DFT results

formula  space group  case  method  remark  result
WZrC₂  P6̄m2  -  PBEsol  -  cell parameter a 3.034 Å; cell parameter along the c axis 5.776 Å; calculated density 10.79 g/cm^3; average nearest-neighbor distance ⟨dNN⟩ 2.231 Å; shortest Zr–neighbor distance in the first coordination shell 2.356 Å; maximum first-shell Zr–neighbour separation r_max 2.356 Å
PtSnS₂Te₂  P2/m  +0.75% isotropic strain within the (001) plane  TPSS  -  calculated band-gap energy 0.00 eV
Al₆N₅As  Pm  -  PBE  -  DOS near EF (about ±0.4 eV) 0.067 states/eV per atom
GeSi5  P3m1  at 2 GPa  PBE  -  cell parameter a 3.869 Å; cell parameter along the c axis 18.92 Å; calculated density 2.885 g/cm^3; average nearest-neighbor distance ⟨dNN⟩ 2.356 Å; shortest Ge–neighbor distance in the first coordination shell 2.381 Å; maximum first-shell Ge–neighbour separation r_max 2.404 Å
Al₂CuCo  P4/mmm  10 GPa  PBEsol  -  atomic volume 11.4 Å^3/atom
Hf3ZrS7Se  Cm  +2.4% uniaxial strain along [010]  PBE+D3(BJ)  -  calculated direct band gap 0.841 eV
HfZr2Ti2N5  R3m  +0.75% biaxial strain in the (0001) plane  PBEsol  -  DOS near EF (about ±0.2 eV) 0.380 states/eV per atom; mean in-plane stress σ∥ (positive = tensile) 3.538 GPa
V₂TiBaO₈  I4̄m2  1.5 GPa  LDA  -  atomic volume 12.9 Å^3/atom
ZnPbPAs  P3m1  -  rSCAN  doubtful: it includes the strain energy of another functional's geometry  formation energy -0.07 eV per atom
TiSrO₃  Amm2  -  rigid-ion Morse (force field)  -  E − E(Pm3̄m) 0.00 meV atom⁻¹
HfSe₂  -  2D sheet, isotropic in-plane strain of +0.8%  PBEsol  -  lowest q = 0 optical phonon frequency ν_opt (minus sign if imaginary) 96.50 1/cm
Al₄NiIr₂Mn  Cmmm  -  PW91  -  magnetic moment per atom 0.12 μB per atom